| crystal | space group | case | functional | remark | result |
|---|---|---|---|---|---|
| In-P bond breaking by HF(aq) in InP modeled as an In(OH)2(H2O)-PH2 cluster | - | 6 further explicit waters, etchant at 1 mol/L, a path on which the metal first binds the new group | r2SCAN-D4/SMD//B3LYP-D4 | this method missed its lab check; no saddle was found, so a constrained structure stands in for it; includes the metal's uptake of water; the metal may hold too few waters | Gibbs energy of the third transition state relative to the separated reactants (In-P breaks, 25 °C) -12.9 kJ/mol |
| Si | Fd-3m, cubic | nitrogen replacing silicon at the Shockley partial of 90° character, Burgers vector 1/6⟨112⟩, line along ⟨110⟩, glide plane (111), core structure: glide set, with the single-period reconstruction, one defect per 15.4 Å of line | r²SCAN | this method missed its lab check; the clean core has a lower form, which was corrected for | binding energy to the dislocation (positive if they attract, charge 0) 1.32 eV; binding energy to the dislocation (positive if they attract, charge +1) 1.28 eV; binding energy to the dislocation (positive if they attract, charge -1) 1.61 eV |
| Ru | Fm-3m, cubic | under a constant hydrostatic tension of 2 GPa, in tension along [111], other stresses relaxed, stress and strain counted from the hydrostatic state | r²SCAN | - | distance between the Ru-Ru neighbours that the load stretches most (at 0% tensile strain) 2.682 Å; distance between the Ru-Ru neighbours that the load stretches most (at 1% tensile strain) 2.698 Å; distance between the Ru-Ru neighbours that the load stretches most (at 2.5% tensile strain) 2.723 Å |
| amorphous Ga2O3 | - | Ga atom (bonded to 4 O; 3.77 Å from the defect) at interstitial H (charge -1; as a hydroxyl; nearest metals Ga at 2.4 Å, Ga at 2.4 Å, Ga at 2.5 Å, Ga at 3.0 Å and Ga at 3.2 Å) | HSE06 on r2SCAN geometries | such values missed their lab check; a learned potential made the glass; metals trap two of the electrons; the sign means little, as η is near 1 | quadrupole coupling C_Q of ⁷¹Ga -9.7 MHz |
| Pd2Si | P-62m | Cl trapped at a vacancy of Pd, the lowest of the inequivalent Pd sites | PBEsol on rescaled r2SCAN geometries | not checked against measurements | log10 of the vacancies per host atom needed to trap half of the Cl (100 °C) -21.3; log10 of the vacancies per host atom needed to trap half of the Cl (400 °C) -12.3; log10 of the vacancies per host atom needed to trap half of the Cl (800 °C) -8.1 |
| MgZn7Se8 | F-43m | In on Mg's site, an ordered alloy | DD-RSH-CAM + a hydrogenic model with r2SCAN's band mass | this method missed its lab check | transition level above valence band (+1/0) 3.18 eV; transition level below conduction band (+1/0) 0.02 eV |
| CF2CCHC(CF2)O adsorbed on Al/Cu-terminated θ-CuAl2(101) | - | - | r2SCAN+rVV10//rev-vdW-DF2 | the same calculation in rev-vdW-DF2 missed its lab check | formation energy (against H2O(g), CH4(g), HF(g) and H2(g)) 9.13 eV |
| non-crystalline In–Ga–Zn oxide with [In]:[Ga]:[Zn] = 1:4:1 | - | O atom (bonded to 3 Ga; 2.69 Å from the defect) at an O vacancy holding one H (charge -1; as H on metal; the missing O was bonded to 1 In and 2 Ga; nearest metals In at 1.7 Å, Ga at 1.9 Å, Ga at 1.9 Å, Ga at 3.2 Å and Ga at 3.6 Å) | HSE06 on r2SCAN geometries | such values missed their lab check; a learned potential made the glass; metals trap two of the electrons, and in HSE06 such forms are almost never as stable as charge +1 | quadrupole coupling C_Q of ¹⁷O 5.95 MHz |
| OH-terminated α-cristobalite SiO2(101) with 4.9 single Si-OH groups per nm² | - | band of the Si-O stretch of OH bonded to Si (mixed with the motion of the slab's own bonds; 3 modes per cell) at the reacting site after the step Al-O-H* + HfCl4 → Al-O-HfCl3* + HCl (earlier: AlMe3 monomer binds at O-H and loses Me as CH4, then H2O replaces the grafted group's Me with OH, releasing CH4 (twice)), 1.6 nm² cell | GGA-PBEsol | the product may have lower forms | mean length of the stretching bonds 1.632 Å |
| 4H-SiC | P63mc, hexagonal | N–Cl defect pair (N_C–Cl_C), 4H polytype, charge +1, spin 1/2, on the hexagonal site of C and the hexagonal site of C, about C1 symmetry, nucleus: Si with 4 C at 1.88 to 1.90 Å and 1 Si at 2.64 Å, 2.64 Å from the atom with the most spin | PBEsol on HSE06 geometries | the isotropic part lacks core polarization | isotropic ²⁹Si hyperfine coupling a -24.3 MHz; axial ²⁹Si hyperfine coupling b (A∥ = a + 2b) -1.47 MHz |
| H in place of one Si atom in the top plane of the Ru/Si-terminated CsCl-type RuSi(110) surface | - | H sits at the side of the vacancy, whose formation is included | rev-vdW-DF2 | this method missed its lab check on pure metals | substitution energy (H taken from gaseous ½ H2, Si returned to solid Si) 1.65 eV; segregation energy (from the like site 4.2 Å deep, negative if this site is favored) -0.18 eV |
| BPSG (Si28B6P4O75 model, Si:B:P = 14:3:2) | - | reaction B-O + H2S → B-SH + H-O of one molecule with one B-O bond, lowest found in a search over such bonds | rev-vdW-DF2 on r2SCAN+rVV10 geometries | the same calculation in r2SCAN+rVV10 missed its lab check on reaction energies; the glass is a bond-switching model | reaction energy (from the free gas and the empty glass, negative if favourable) -0.03 eV |
| cubic Sc2O3 | - | Zr incorporated on the Sc sublattice (Zr_Sc), on the Sc site with 6 O neighbours at a mean 2.12 Å, net spin 1 μB at charge 0 and 0 μB at charge -1 | DD-r2SCAN | one charge is never the lowest (negative U); such barriers missed their lab check, and real ones can be far lower | classical capture barrier from the configuration-coordinate curves (electron capture at charge 0) 0.00 eV; Marcus capture barrier (electron capture at charge 0) 0.00 eV |
| h-BN | P63/mmc, hexagonal | vacancy–Si defect pair (V_N–Si_B), at the measured lattice, charge +2, atom: N with 2 B at 1.43 to 1.46 Å and 1 Si at 1.70 Å, 1.7 Å from the defect | r²SCAN | the vacancy's electrons may be shared out unevenly | Bader charge of N (ground state) -2.23 e; change in the Bader charge of N (from the perfect crystal) -0.01 e |
| cubic diamond (C) | - | substitutional Li dopant (Li_C), charge +1, spin 1, about C3v symmetry, nucleus: C with 3 C at 1.47 to 1.52 Å and 1 Li at 1.73 Å, with the most spin, mean of 3 alike | HSE | may be spin-contaminated | isotropic ¹³C hyperfine coupling a 42.3 MHz; axial ¹³C hyperfine coupling b (A∥ = a + 2b) 31.2 MHz; net spin on the atom (in its Voronoi cell) 0.503 electrons; net s spin on the atom (in its PAW sphere) 0.023 electrons; net p spin on the atom (in its PAW sphere) 0.335 electrons |
| SrO-terminated, hydroxylated and reconstructed tetragonal SrTiO3(001) surface with two-Sr-bridging OH and lattice OH, after exchanging 5.0 OH per nm² for Cl | - | 1.21 nm² cell | r2SCAN+rVV10 | a rebuilt layer, which a real surface needn't reach | mean Bader charge before the modification (lifted surface Sr bonded to 4 Cl of the added atoms) 1.63 e; mean Bader charge after the modification (lifted surface Sr bonded to 4 Cl of the added atoms) 1.64 e; mean length of the intact back bonds to O before the modification (lifted surface Sr bonded to 4 Cl of the added atoms) 2.532 Å; mean length of the intact back bonds to O after the modification (lifted surface Sr bonded to 4 Cl of the added atoms) 2.416 Å |
| cubic GaP | - | Si–N defect pair (Si_Ga–N_P), charge -1, Cs symmetry, local vibrational mode: the 7th highest of 8, in a phonon gap | r²SCAN | its lab check passed, but had no case like this | harmonic wavenumber 270 cm-1; harmonic wavenumber (³⁰Si in place of ²⁸Si at the defect's Si) 267 cm-1 |
| o-HfO2 | Pca21, orthorhombic | N–Al defect pair (N_O–Al_Hf), charge -1, spin 1/2, on the O site with 3 Hf at a mean 2.10 Å, about C1 symmetry, nucleus: Al with 5 O at 1.92 to 2.09 Å and 1 N at 1.97 Å, part of the defect, 1.97 Å from the atom with the most spin | r2SCAN on HSE06 geometries | the electron may be partly the host's own | quadrupole coupling eQVzz/h of ²⁷Al -6.64 MHz; net spin on the atom (in its Voronoi cell) -0.005 electrons |
| amorphous SiO2 network averaging 1/6 OH group per Si atom (model stoichiometry Si36O75H6) | - | reaction Si-OH + HBr → Si-Br + H2O of one molecule with one Si-OH bond, at one 1.61 Å bond picked for a low transition state, with the attacked Si bonded to 4 O, and the leaving O to 1 H and 1 Si at an angle of 125° to the bond | PBE0-D3(BJ) on r2SCAN+rVV10 geometries | the same calculation in r2SCAN+rVV10 missed its lab check on reaction energies; the glass is a bond-switching model | reaction energy (from the free gas and the empty glass, with the by-product removed to the gas, negative if favourable) 0.45 eV |
| an extra Bi atom in amorphous Pd80Si20 | - | relaxed from the largest voids, mean over sites | r²SCAN | this method missed its lab check; a learned potential made the glass; single hops understate the barrier to diffusion | barrier of the easiest single hop 0.86 eV |
| Cu(CF2C(O)CHC(CF3)O) adsorbed on Al/Cu-terminated η2-CuAl(001) (axes b < c < a) | - | - | rev-vdW-DF2 | - | shortest bond from adsorbate Cu to surface Cu 2.42 Å; shortest bond from adsorbate Cu to surface Al 2.44 Å; shortest bond from adsorbate O to surface Al 1.85 Å; shortest bond from adsorbate C to surface Al 2.13 Å; longest O-C bond length within the adsorbate 1.34 Å; longest C-C bond length within the adsorbate 1.51 Å |
| non-crystalline In–Ga–Zn oxide with [In]:[Ga]:[Zn] = 1:3:6 | - | O atom (bonded to 2 Ga and 1 Zn; 3.66 Å from the defect) at an O vacancy with one H 2.3 Å away (charge -1; as H on metal; the missing O was bonded to 1 Ga and 3 Zn; the metals nearest to the vacant site are Ga at 1.5 Å, Zn at 1.7 Å, Zn at 1.7 Å, Zn at 2.6 Å and In at 3.4 Å) | r²SCAN | not checked against measurements; a learned potential made the glass; metals trap two of the electrons, and in HSE06 such forms are almost never as stable as charge +1; without the cell's charged background, about 0.2 eV higher per unit of positive charge; with the core hole its sign may differ | initial-state O 1s binding-energy shift (relative to its element's mean in the defect-free film) 0.45 eV; initial-state O 1s binding-energy shift (relative to the same atom without the defect) -0.02 eV |
| multilayer WSe2 with 4 layers in AbA/BcB/CaC/BcB registry | - | sites lettered from the bottom, anions in capitals | rev-vdW-DF2 | not checked against measurements; sensitive to the choice of valence shells | interlayer binding energy (per interface) 22.45 meV/Å² |
| amorphous In-Ga-Zn oxide (In:Ga:Zn = 3:2:1) | - | O atom (bonded to 2 In and 1 Zn; 2.55 Å from the defect) at an O vacancy (charge 0; the missing O was bonded to 1 Ga and 3 Zn; nearest metals Zn at 1.6 Å, Ga at 1.7 Å, Zn at 2.3 Å, Zn at 2.5 Å and In at 3.2 Å) | LAK on r2SCAN geometries | such values missed their lab check; a learned potential made the glass | quadrupole coupling C_Q of ¹⁷O 4.99 MHz |
| bare AlN (10-10) substrate | - | Ge atom (in GeH3; bonded to 3 H, and to N of the surface) of reacted GeH4 (split into GeH3 (on N) and H (on Al)), coverage 1.08 per nm² | r2SCAN ΔSCF on r2SCAN+rVV10 geometries | not checked against measurements; a 3p hole stands in for the 3d one; other products may be lower | core-level Ge 3d5/2 binding-energy shift (relative to Ge bonded to 4 H in gaseous GeH4) -0.74 eV; initial-state part of the Ge 3d5/2 shift (relative to Ge bonded to 4 H in gaseous GeH4) 1.13 eV; final-state (screening) part of the Ge 3d5/2 shift (relative to Ge bonded to 4 H in gaseous GeH4) -1.87 eV |
| InAs(001)-β2(2×4), clean | - | reaction AsH2C(CH3)3(g) → AsHC(CH3)3* + H* (dissociative adsorption) at the two atoms of one dimer (bare As and bare As), the dimer is a top one, 2.96 nm² cell | r2SCAN+rVV10 | not checked against measurements; the adsorbed state is at another site | adsorption energy before reaction (negative if bound) -1.02 eV |
| CH3N(C)CH2CN(CH)CH3* dissociation into CH3N(C)CH2CNCH3* and CH* on Co(0001) | - | - | r2SCAN+rVV10//rev-vdW-DF2 | not checked against measurements; its magnetic state may differ from rev-vdW-DF2's | reaction energy (each species adsorbed separately) -0.78 eV |
| the aqueous cleavage of the Ti-N bond of Ti(OH)3-NH2 (a cluster model of the oxidised surface of a nitride of Ti) by H2O2 (keeping its O-O bond) | - | 3 further explicit waters, etchant at 1 mol/L, a path on which the metal first binds the new group | LC-ωPBE-D3(BJ)/SMD//B3LYP-D4 | this method missed its lab check; no saddle was found, so a constrained structure stands in for it; includes the metal's uptake of water; the metal may hold too few waters | Gibbs energy of the first transition state relative to the separated reactants (Ti-O forms, 25 °C) 2.5 kJ/mol |
| a-Si2N2O carrying 1.7 NH2, 3.4 OH and 3.4 NH groups per square nanometre | - | C atom (bonded to O and 2 C, and to N of the surface) of intact adsorbed hexafluoroacetylacetone (enol), coverage 0.85 per nm² | HSE06 ΔSCF on r2SCAN+rVV10 geometries | not checked against measurements; one small patch, and a learned potential made the glass; the surface is metastable, as it has a lower form; at best metastable, as a reacted form is lower | core-level C 1s binding-energy shift (relative to C bonded to O and 2 C in gaseous Hhfac, 1.31, 1.36 and 1.52 Å from its heavy neighbours) -0.73 eV |
| reaction Rh(EtCp)(cod)* + H* → Rh(cod)* + EtCpH* on Rh(211) | - | EtCpH: 1-ethylcyclopentadiene, cod: 1,5-cyclooctadiene | RPBE//rev-vdW-DF2 | an adsorbate's ring lies on the surface, and has nearly left its metal; the saddle is only one stage's, and another may be higher; a lower path, on which other bonds change too, may exist; the barrier may be far too high, as the path may not begin at the reactant's lowest pose; DFT didn't follow the whole path | activation barrier from the separately adsorbed reactants 1.04 eV |
| aqueous cleavage of the Si-C bond of the corner unit SiH-CH2 of the Si4(CH2)6 cage, H-terminated at its other corners (cluster model of SiC), by OH⁻ | - | 3 further explicit waters, etchant at 1 mol/L, direct path with no adduct | PBE0-D3(BJ)/SMD//B3LYP-D4 | this method missed its lab check | Gibbs energy barrier at 25 °C (largest rise from the reactants or any minimum reached first) 140.2 kJ/mol; log10 of the Eyring rate per bond in s⁻¹ (25 °C, 1 mol/L of etchant) -11.8 |
| Ag | Fm-3m, cubic | unsupported nanowire of diameter 2.29 nm with its axis along [110], made, 69 atoms per repeat, 300 K, current along the wire | PBEsol on rescaled r2SCAN geometries | not checked against measurements | ballistic conductance 46.4 G₀; ballistic conductance per cross-sectional area 0.896 ×10¹⁵ S/m²; ratio to the bulk's ballistic conductance per area 0.969; ratio to the bulk's conductivity (at the same constant relaxation time) 0.876 |